NH₂/NH-terminated a-Si₃N₄ (4.3 and 4.3 nm⁻², respectively) versus OH-terminated a-SiO₂ (4.1 nm⁻²), initial uptake of tetrakis(ethylmethylamido)hafnium with no inhibitor, precursor pressure of 10 Pa by transition-state theory on rev-vdW-DF2//r2SCAN+rVV10 (no better than guessing on published processes) (remark: this method missed its lab check on sticking probabilities; first steps on ideal surfaces, not a film's selectivity; one patch of a glass that a learned potential made; the slab has a lower form; this approach missed its lab check on selectivity; uptake on SiO2 may be too high) → log10[uptake rate on Si₃N₄ / uptake rate on SiO₂] at 150 °C -2.2, log10[uptake rate on Si₃N₄ / uptake rate on SiO₂] at 250 °C -3.5, log10[uptake rate on Si₃N₄ / uptake rate on SiO₂] at 350 °C -4.3